First-principles data

| Formula | Space group | System | Method | Result | measured |
|---|---|---|---|---|---|
| B2 HgMn | - | - | r²SCAN | energy of formation 0.04 eV per atom | formation enthalpy = -1 kcal/mol |
| ScNiBC | P4/nmm | - | r²SCAN | volume 10.6 Å³ per atom | - |
| Sn3Ga2La2 | C2/m, monoclinic | - | r²SCAN | energy of formation -0.60 eV per atom | - |
| CuLaTeS | P2_1/c, monoclinic | - | r2SCAN+rVV10 | lattice thermal conductivity in its best direction at 300 K by the Boltzmann equation in r2SCAN 2.59 W/(m K) | - |
| MgTiNi | P4/nmm | - | r2SCAN with the coupling to phonons | Sommerfeld coefficient γ in r2SCAN, with any correction for spin-orbit coupling 10.38 mJ/(mol K²) | - |
| ZnSiAsP | Cc | - | r²SCAN | calculated band gap 1.42 eV | - |
| Ga3SiCN3 | Pm, monoclinic | temperature: 300, grain: 1000 | r²SCAN | lattice thermal conductivity in its best direction at 300 K by the Boltzmann equation in r2SCAN 153.15 W/(m K); mean lattice thermal conductivity with one isotope of each element at 300 K by the Boltzmann equation in r2SCAN 143.22 W/(m K); share of the heat-carrying phonons' scattering that is by four-phonon collisions at 300 K by the Boltzmann equation in r2SCAN 2.5 %; free path beyond which half of the heat is carried at 300 K by the Boltzmann equation in r2SCAN 816.6 nm; lattice thermal conductivity along a at 300 K by the Boltzmann equation in r2SCAN 122.02 W/(m K); lattice thermal conductivity along b at 300 K by the Boltzmann equation in r2SCAN 153.15 W/(m K) | - |
| ZnNa2SiO4 | Pc, monoclinic | temperature: 600, bands: hse06, carriers: electrons, doping: 19 | strained cells' stresses (r2SCAN) | longitudinal modulus, as AMSET was given it 131 GPa | - |
| Ni4Mn | I4/m, tetragonal | - | r²SCAN | largest atomic moment 3.56 μB; magnetisation 1.36 T; size of the spin polarisation at Fermi level 57 %; lead of parallel spins over the best other order 57 meV per magnetic atom | Ni0.8Mn0.2 (alloy): ordered moment = 0.98 μB (for Mn, 96 K, in 20 kOe field, neutron diffuse scattering), saturation moment per atom = 0.43 μB (96 K, at elevated temperature, not extrapolated to 0 K, magnetization) |
| BeLiN | P2_1/c, monoclinic | - | r²SCAN | bulk modulus 99 GPa | - |
| Ti4CN3 | R-3m, rhombohedral | - | r2SCAN+DMFT at 600 K with no U on the anions, paramagnetic, from the conductivity under 0.5 eV | plasma energy of the conductivity under 0.5 eV by DMFT 6.31 eV | - |
| AgMg5 | Amm2, orthorhombic | - | r²SCAN | phonon-limited resistivity at 300 K along the best direction 4.97 μΩ cm | - |